Simulation summary

According to DFT-r2SCAN, monoclinic InGa3O6 (space group Cm, monoclinic) ((010) biaxial strain, ε = -1%) (remark: doubtful) has a directionally averaged hole effective mass (harmonic mean) of 3.497 m₀.
At the mBJ level, monoclinic La2YAlO6 (space group C2/m, monoclinic) shows a directionally averaged hole effective mass (harmonic mean) of 1.443 m₀.
At the DFT-PBE level, monoclinic Al4N3F3 (space group C2, monoclinic) ((001) biaxial strain, ε = +2%) shows a directionally averaged hole effective mass (harmonic mean) of 2.196 m₀ and a half-trace of the in-plane stress tensor (compression negative) of 5.516 GPa.
According to DFT-r2SCAN, orthorhombic Cd2ZnSe3 (space group Imm2, orthorhombic) has a directionally averaged hole effective mass (harmonic mean) of 0.248 m₀.
According to DFT-PBE, tetragonal NaLi2CuTiSe4 (space group P-42m, tetragonal) (remark: doubtful) has a directionally averaged hole effective mass (harmonic mean) of 1.542 m₀.
According to GLLB-SC, β-antimony tetroxide (space group C2/c, monoclinic) (ε_[001] = +1.6%, uniaxial) has a directionally averaged hole effective mass (harmonic mean) of 2.183 m₀.
At the DFT-r2SCAN level, MgZnO2 (space group Cm) (+1% biaxial strain in the (100) plane) shows a directionally averaged hole effective mass (harmonic mean) of 1.242 m₀, an E(ε) − E(0) of 1.489 meV atom⁻¹ and a half-trace of the in-plane stress tensor (compression negative) of 1.969 GPa.
At the PBE+D3(BJ) level, triclinic SbI3Cl8 (space group P-1, triclinic) (ε_[100] = +1%, uniaxial) (remark: doubtful) shows a directionally averaged hole effective mass (harmonic mean) of 3.196 m₀.
According to DFT-r2SCAN, delafossite AgTaN2 (+2% equibiaxial strain in (0001), other strain components zero) has a directionally averaged hole effective mass (harmonic mean) of 0.346 m₀, an E(ε) − E(0) of 14.37 meV atom⁻¹ and a half-trace of the in-plane stress tensor (compression negative) of 8.510 GPa.
According to DFT-r2SCAN, delafossite silver aluminate (space group R-3m, rhombohedral) (remark: doubtful) has a directionally averaged hole effective mass (harmonic mean) of 1.285 m₀.
At the revTPSS level, rhombohedral Rb2CdSe2O6 (space group R-3m, rhombohedral) (remark: doubtful) shows a directionally averaged hole effective mass (harmonic mean) of 7.090 m₀.
At the TPSS level, InAl5N6 (space group P3m1) (on the lattice of InGa5N6) shows a directionally averaged hole effective mass (harmonic mean) of 0.706 m₀.
At the WC level, tetragonal Mg2CdZnO4 (space group P4mm, tetragonal) shows a directionally averaged hole effective mass (harmonic mean) of 0.718 m₀.
At the DFT-r2SCAN level, hexagonal boron nitride (ε_[11-20] = -3%, uniaxial) shows a directionally averaged hole effective mass (harmonic mean) of 1.001 m₀.
At the rev-vdW-DF2 level, W3MoS8 (space group Pmm2) (+1.6% biaxial strain in the (010) plane, other dimensions held) shows a directionally averaged hole effective mass (harmonic mean) of 0.605 m₀.
According to DFT (LDA), trigonal ScGe2SbTe5 (space group P3m1, trigonal) (ε_[11-20] = +0.5%, uniaxial) has a directionally averaged hole effective mass (harmonic mean) of 0.116 m₀.
According to DFT-r2SCAN, rhombohedral H2SnMoO6 (space group R-3, rhombohedral) (remark: doubtful) has a directionally averaged hole effective mass (harmonic mean) of 1.187 m₀.
At the DFT-PBEsol level, rhombohedral PbGeCl4 (space group R-3m, rhombohedral) (remark: doubtful) shows a directionally averaged hole effective mass (harmonic mean) of 1.755 m₀.
At the DFT-r2SCAN level, Ba2ZrPbO6 (space group P4/mmm) (-1% uniaxial strain along [001]) (remark: doubtful) shows a directionally averaged hole effective mass (harmonic mean) of 0.601 m₀.
At the DFT-PBEsol level, tetragonal HfZr3S8 (space group I-42m, tetragonal) (0.5 GPa) shows a directionally averaged hole effective mass (harmonic mean) of 0.400 m₀.
According to DFT-r2SCAN, monoclinic In6AlPAs6 (space group Cm, monoclinic) has a directionally averaged hole effective mass (harmonic mean) of 0.087 m₀.
At the PBE+D3(BJ) level, hexagonal WMoS4 (space group P-6m2, hexagonal) ((0001) biaxial strain, ε = +1.5%) shows a directionally averaged hole effective mass (harmonic mean) of 0.620 m₀, an E(ε) − E(0) of 6.650 meV atom⁻¹ and a half-trace of the in-plane stress tensor (compression negative) of 4.171 GPa.
At the PBE+D3 level, monoclinic BaPI (space group Cc, monoclinic) (remark: doubtful: the gap is so narrow that the bands may be inverted) shows a directionally averaged hole effective mass (harmonic mean) of 1.551 m₀.
According to DFT-PBEsol, monoclinic In5AlP6 (space group Cm, monoclinic) (ε_[001] = +1.5%, uniaxial) has a directionally averaged hole effective mass (harmonic mean) of 0.162 m₀, an E(ε) − E(0) of 1.030 meV atom⁻¹ and an applied uniaxial stress (σ > 0 for tension) of 0.933 GPa.
According to PBEsol+U, TiSiO4 (space group P2) (-1.2% uniaxial strain along [010]) (remark: doubtful) has a directionally averaged hole effective mass (harmonic mean) of 2.198 m₀.
At the DFT-r2SCAN level, tetragonal Rb2CsScF6 (space group I4/m, tetragonal) ((110) biaxial strain, ε = +1.2%) (remark: doubtful) shows a directionally averaged hole effective mass (harmonic mean) of 3.494 m₀.
According to PW91, cubic lanthanum aluminate (space group Pm-3m, cubic) (+2.4% equibiaxial strain in (001), other strain components zero) (remark: doubtful) has a directionally averaged hole effective mass (harmonic mean) of 0.927 m₀.
At the DFT-PBEsol level, HfTiO4 (space group Pnc2) (-2.4% biaxial strain in the (001) plane) (remark: doubtful) shows a directionally averaged hole effective mass (harmonic mean) of 1.259 m₀.
At the DFT-PBEsol level, orthorhombic Cu3NbTe2S2 (space group Cmm2, orthorhombic) shows a directionally averaged hole effective mass (harmonic mean) of 0.413 m₀, a G_Hill of 26.32 GPa, an E_Hill of 65.38 GPa, a Poisson's ratio (Hill) of 0.242 and a longitudinal acoustic velocity (polycrystalline average) of 3.731 km/s.
According to WC, rhombohedral barium manganate(V) (Ba3Mn2O8) (space group R-3m, rhombohedral) (ε_[0001] = +1.5%, uniaxial) (remark: doubtful) has a directionally averaged hole effective mass (harmonic mean) of 2.454 m₀.
According to DFT-PBE, monoclinic Ge2Sc2Te5 (space group Cm, monoclinic) has a directionally averaged hole effective mass (harmonic mean) of 0.207 m₀.
According to DFT-PBEsol, Ti2SiGeO8 (space group Immm) (+1.5% biaxial strain in the (001) plane, other dimensions held) has a directionally averaged hole effective mass (harmonic mean) of 1.669 m₀, an E(ε) − E(0) of 8.532 meV atom⁻¹ and a half-trace of the in-plane stress tensor (compression negative) of 9.861 GPa.